Simulation summary

With r2SCAN+rVV10, we obtain for tetragonal Sc2HfSb3 in No. 139 a G-modulus of 47.8 GPa, a Young's modulus E of 120 GPa, a ν of 0.26, a volumetric mass density of 7.11 g/cm^3, a B of 83.4 GPa and an AU of 1.4.
Calculations on Ti8Nb6Al in R-3 with r2SCAN yield a G-modulus of 35.4 GPa, a Young's modulus E of 96.9 GPa, a ν of 0.37, a volumetric mass density of 6.14 g/cm^3, a B of 124 GPa and an AU of 0.08.
With r2SCAN, we obtain for Ca2NiRh4Sb3 in P-4m2 a G-modulus of 31.3 GPa, a Young's modulus E of 86.0 GPa, a ν of 0.38, a volumetric mass density of 7.66 g/cm^3, a B of 113 GPa and an AU of 0.32.
Calculations on Ni3Pt3Al2 in Pmmm with r2SCAN yield a G-modulus of 103 GPa, a Young's modulus E of 268 GPa, a ν of 0.30, a volumetric mass density of 13 g/cm^3, a B of 220 GPa and an AU of 0.57.
Calculations on hexagonal Zr6CoZn2 in No. 189 with r2SCAN yield a G-modulus of 38.6 GPa, a Young's modulus E of 103 GPa, a ν of 0.33, a volumetric mass density of 6.92 g/cm^3, a B of 104 GPa and an AU of 0.38.
With r2SCAN+rVV10, we obtain for In3GaSb4 in P-43m a G-modulus of 24.5 GPa, a Young's modulus E of 62.8 GPa, a ν of 0.28, a volumetric mass density of 5.66 g/cm^3, a B of 47.7 GPa and an AU of 0.53.
Calculations on trigonal HgGeTe in No. 156 with r2SCAN+rVV10 yield a G-modulus of 13.3 GPa, a Young's modulus E of 33.6 GPa, a ν of 0.27, a volumetric mass density of 8.21 g/cm^3, a B of 23.9 GPa and an AU of 3.7.
Calculations on tetragonal Ta5RuRh4 in No. 123 with r2SCAN yield a G-modulus of 77.0 GPa, a Young's modulus E of 210 GPa, a ν of 0.36, a volumetric mass density of 15 g/cm^3, a B of 257 GPa and an AU of 0.84.
Calculations on orthorhombic Tb3NS3 in No. 62 with r2SCAN yield a G-modulus of 37.4 GPa, a Young's modulus E of 96.0 GPa, a ν of 0.28, a volumetric mass density of 6.56 g/cm^3, a B of 71.5 GPa and an AU of 0.47.
With r2SCAN, we obtain for hexagonal YNi6P4 in No. 187 a G-modulus of 69.0 GPa, a Young's modulus E of 184 GPa, a ν of 0.33, a volumetric mass density of 6.99 g/cm^3, a B of 181 GPa and an AU of 0.04.
Calculations on TiNb2S6 in C2/m with r2SCAN+rVV10 yield a G-modulus of 33.3 GPa, a Young's modulus E of 80.8 GPa, a ν of 0.21, a volumetric mass density of 4.06 g/cm^3, a B of 37.5 GPa and an AU of 3.8.
With r2SCAN, we obtain for La4Ir3 in I-43d a G-modulus of 19.5 GPa, a Young's modulus E of 53.8 GPa, a ν of 0.38, a volumetric mass density of 10.4 g/cm^3, a B of 72.9 GPa and an AU of 0.73.